DFT results

With PBEsol, we obtain for hexagonal PtHf6Se2 (P-62m) a C33 of 203.6 GPa, a C44 of 69.95 GPa, a Voigt-Reuss-Hill Poisson ratio ν_VRH of 0.316, a longitudinal wave speed c_L in a polycrystal of 4.023 km/s, a v_t (polycrystal) of 2.089 km/s and a θ_D from the mean sound velocity of 260.8 K.

With HSE06, we obtain for the neutral point defect Vac_Mo in tetragonal Cr5Mo4 (I4/mmm) (27-atom simulation cell) a density of states N(E) averaged over approximately E_F ± 0.4 eV of 0.539 states/eV per atom.

Calculations on orthorhombic In4AuIrSr2 (Amm2) with PBEsol yield a density of states N(E) averaged over approximately E_F ± 0.2 eV of 0.498 states/eV per atom, a VRH shear modulus G of 28.31 GPa, an E_Hill of 73.13 GPa, a Voigt-Reuss-Hill Poisson ratio ν_VRH of 0.291, a longitudinal wave speed c_L in a polycrystal of 3.308 km/s and a v_t (polycrystal) of 1.795 km/s.

Calculations on a (110)-oriented surface of monoclinic V2TiBaO8 (C2/m) (14.1-Å-thick slab) with SCAN+rVV10 yield an electron affinity (EA) of 3.94 eV.